{"compound": "Ni-doped Σ3 (111)[11̄0] symmetric tilt grain boundary in bcc Mo", "system": "one solute atom per 0.69 nm²", "method": "DFT-r2SCAN", "remark": "not checked against measurements", "surface binding energy of the solute relative to a substitutional site in bulk Mo, negative for binding, for the site inherited from the cleaved boundary [eV]": -1.18}